Calculated properties

According to r2SCAN+rVV10, the In2CsSb2(11-22) surface [P-3m1] has a surface energy of 0.36 J/m2. At the r²SCAN level, the AlPt2(331) surface [Fm-3m] shows a surface energy of 1.90 J/m2. According to r²SCAN, the Ru8MnLi(0001) surface [P-6m2] has a surface energy of 1.01 J/m2. At the r²SCAN level, the Ga2ZnHf(101) surface [P4/mmm] shows a surface energy of 1.50 J/m2. At the r²SCAN level, the BiYO3(01-12) surface [R3c] shows a surface energy of 0.77 J/m2. At the r2SCAN+rVV10 level, the Sr2NaSbO(101) surface [P4/mmm] (remark: may be polar) shows a surface energy of 1.36 J/m2. According to r²SCAN, the manganese sulfide(20-23) surface [P63/mmc] has a surface energy of 0.69 J/m2. According to r²SCAN, the PbKSb(001) surface [Pnma] has a surface energy of 0.17 J/m2. According to r²SCAN, the Zn4Rb3As4Br(103) surface [P4/mmm] has a surface energy of 0.37 J/m2. At the r²SCAN level, the Ir8Fe(100) surface [I4/mmm] shows a surface energy of 2.91 J/m2. According to r²SCAN, the Sc2CS(10-14) surface [R-3m] has a surface energy of 0.97 J/m2. At the r²SCAN level, the PtSe(110) surface [P42/mmc] shows a surface energy of 0.85 J/m2.